amorphous InZnO_x (In/Zn = 2/1), In atom (bonded to 5 O; 2.24 Å from the defect) at an O vacancy holding one H (charge +1; as H on metal; the missing O was bonded to 3 In and 1 Zn; nearest metals Zn at 2.2 Å, In at 2.2 Å, In at 2.3 Å, In at 2.3 Å and Zn at 3.4 Å)
functional: r2SCAN
remark: such values missed their lab check, which had only other elements; a learned potential made the glass
C_Q(¹¹⁵In): -148 MHz
electric-field-gradient (EFG) asymmetry η: 0.69

amorphous InGaZnO_x (In/Ga/Zn molar ratio 2/1/1), In atom (bonded to 6 O; 3.69 Å from the defect) at interstitial H (charge -1; as a hydroxyl; nearest metals In at 2.4 Å, In at 2.6 Å, Zn at 2.6 Å, In at 2.6 Å and In at 3.3 Å)
functional: LAK on r2SCAN geometries
remark: such values missed their lab check, which had only other elements; a learned potential made the glass; it may ionize in a larger cell; metals trap two of the electrons, and in HSE06 such forms are almost never as stable as charge +1
C_Q(¹¹⁵In): -312 MHz

amorphous In-Ga oxide (In:Ga = 1:1), In atom (bonded to 6 O and 1 H; to 6 O without the defect; 2.30 Å from the defect) at interstitial H (charge -1; as H on metal; nearest metals Ga at 1.7 Å, Ga at 2.2 Å, In at 2.3 Å, In at 2.9 Å and Ga at 3.1 Å)
functional: HSE06 on r2SCAN geometries
remark: such values missed their lab check, which had only other elements; a learned potential made the glass; usually not the lowest form at this charge; includes a lasting rearrangement of the glass
C_Q(¹¹⁵In): -195 MHz

amorphous InGaZnO_x (In/Ga/Zn molar ratio 4/1/1), In atom (bonded to 6 O; 3.83 Å from the defect) at interstitial H (charge -1; as a hydroxyl; nearest metals In at 2.3 Å, Zn at 2.4 Å, In at 2.5 Å, Zn at 2.5 Å and In at 2.7 Å)
functional: HSE06 on r2SCAN geometries
remark: such values missed their lab check, which had only other elements; a learned potential made the glass; it may ionize in a larger cell; metals trap two of the electrons, and in HSE06 such forms are almost never as stable as charge +1; the sign means little, as η is near 1
C_Q(¹¹⁵In): -120 MHz

amorphous InGaZnO_x (In/Ga/Zn molar ratio 1/2/1), In atom (bonded to 6 O; 3.78 Å from the defect) at an O vacancy holding one H (charge -1; as H on metal; the missing O was bonded to 3 In and 1 Ga; nearest metals Ga at 2.3 Å, In at 2.3 Å, In at 2.4 Å, In at 2.5 Å and Zn at 3.1 Å)
functional: HSE06 on r2SCAN geometries
remark: such values missed their lab check, which had only other elements; a learned potential made the glass; it may ionize in a larger cell; metals trap two of the electrons, and in HSE06 such forms are almost never as stable as charge +1; includes a lasting rearrangement of the glass; the sign means little, as η is near 1
C_Q(¹¹⁵In): 226 MHz

InGaZnO<sub>4</sub> (amorphous, low density, 4.75 g/cm³), In atom (bonded to 5 O; to 6 O without the defect; 2.52 Å from the defect) at an O vacancy (charge 0; the missing O was bonded to 3 In and 1 Ga; nearest metals In at 2.0 Å, Ga at 2.0 Å, In at 2.2 Å, In at 2.5 Å and Zn at 3.5 Å)
functional: LAK on r2SCAN geometries
remark: such values missed their lab check, which had only other elements; a learned potential made the glass
C_Q(¹¹⁵In): 120 MHz

amorphous InGaZnO_x (In/Ga/Zn molar ratio 2/2/1), In atom (bonded to 6 O; 3.06 Å from the defect) at interstitial H (charge -1; as a hydroxyl; nearest metals Ga at 2.7 Å, In at 2.7 Å, In at 2.8 Å, In at 2.9 Å and In at 3.1 Å)
functional: r2SCAN
remark: such values missed their lab check, which had only other elements; a learned potential made the glass; metals trap two of the electrons, and in HSE06 such forms are almost never as stable as charge +1
C_Q(¹¹⁵In): 215 MHz
electric-field-gradient (EFG) asymmetry η: 0.23

amorphous InGaZnO_x (In/Ga/Zn molar ratio 5/1/3), In atom (bonded to 5 O; to 6 O without the defect; 2.36 Å from the defect) at an O vacancy holding two H (charge 0; as two H on metals; the missing O was bonded to 3 In and 1 Ga; nearest metals Ga at 1.9 Å, In at 2.3 Å, In at 2.3 Å, In at 2.4 Å and In at 3.5 Å)
functional: HSE06 on r2SCAN geometries
remark: such values missed their lab check, which had only other elements; a learned potential made the glass
C_Q(¹¹⁵In): 165 MHz

amorphous In-Ga-Zn oxide (In:Ga:Zn = 3:1:1), In atom (neighbours O at 2.09, 2.10, 2.19, 2.22, 2.32 and 2.62 Å; nearest metal Zn at 2.98 Å; 3.04 Å from the defect) at interstitial H (charge +1; as a hydroxyl; nearest metals In at 2.6 Å, In at 2.6 Å, In at 3.0 Å, Ga at 3.2 Å and In at 3.8 Å)
functional: HSE06 on r2SCAN geometries
remark: such values missed their lab check, which had only other elements; a learned potential made the glass
C_Q(¹¹⁵In): 309 MHz
electric-field-gradient (EFG) asymmetry η: 0.57

amorphous InGaZnO_x (In/Ga/Zn molar ratio 10/1/1), In atom (bonded to 6 O at 2.11 to 2.30 Å) (the lower in coupling of 2 such), defect-free, quenched sample 3
functional: LAK on r2SCAN geometries
remark: such values missed their lab check, which had only other elements; a learned potential made the glass
C_Q(¹¹⁵In): 111 MHz

amorphous form of In<sub>2</sub>O<sub>3</sub>, In atom (bonded to 6 O; 3.87 Å from the defect) at an O vacancy holding one H (charge -1; as H on metal; the missing O was bonded to 3 In; nearest metals In at 1.8 Å, In at 1.9 Å, In at 2.2 Å, In at 3.5 Å and In at 3.5 Å)
functional: HSE06 on r2SCAN geometries
remark: such values missed their lab check, which had only other elements; a learned potential made the glass; it may ionize in a larger cell; metals trap two of the electrons, and in HSE06 such forms are almost never as stable as charge +1
C_Q(¹¹⁵In): 336 MHz

amorphous InGaZnO_x (In/Ga/Zn molar ratio 2/3/1), In atom (bonded to 5 O and 1 H; to 6 O without the defect; 1.89 Å from the defect) at an O vacancy holding one H (charge +1; as H on metal; the missing O was bonded to 2 In and 1 Ga; nearest metals Ga at 1.7 Å, In at 2.1 Å, In at 3.3 Å, In at 3.5 Å and Ga at 3.6 Å)
functional: LAK on r2SCAN geometries
remark: such values missed their lab check, which had only other elements; a learned potential made the glass
C_Q(¹¹⁵In): -186 MHz

amorphous InGaZnO_x (In/Ga/Zn molar ratio 4/2/3), In atom (with a share of the trapped electrons; neighbours O at 2.13, 2.13, 2.22 and 2.31 Å; nearest metal Ga at 2.57 Å; 3.84 Å from the defect) at interstitial H (charge -1; as a hydroxyl; nearest metals Zn at 2.4 Å, Zn at 2.6 Å, Ga at 2.7 Å, In at 2.8 Å and In at 2.8 Å)
functional: HSE06 on r2SCAN geometries
remark: such values missed their lab check, which had only other elements; a learned potential made the glass; metals trap two of the electrons, and in HSE06 such forms are almost never as stable as charge +1
C_Q(¹¹⁵In): -414 MHz
electric-field-gradient (EFG) asymmetry η: 0.87

amorphous InGaO_x (In/Ga = 2/1), In atom (bonded to 6 O at 2.14 to 2.44 Å), defect-free, quenched sample 2
functional: HSE06 on r2SCAN geometries
remark: such values missed their lab check, which had only other elements; a learned potential made the glass; the sign means little, as η is near 1
C_Q(¹¹⁵In): 210 MHz

amorphous InGaZnO_x (In/Ga/Zn molar ratio 3/1/2), In atom (bonded to 5 O at 1.99 to 2.24 Å), defect-free, quenched sample 1
functional: HSE06 on r2SCAN geometries
remark: such values missed their lab check, which had only other elements; a learned potential made the glass
C_Q(¹¹⁵In): -286 MHz

amorphous InGaZnO_x (In/Ga/Zn molar ratio 1/1/2), In atom (bonded to 6 O at 2.12 to 2.48 Å), defect-free, quenched sample 2
functional: r2SCAN
remark: such values missed their lab check, which had only other elements; a learned potential made the glass
C_Q(¹¹⁵In): -110 MHz
electric-field-gradient (EFG) asymmetry η: 0.74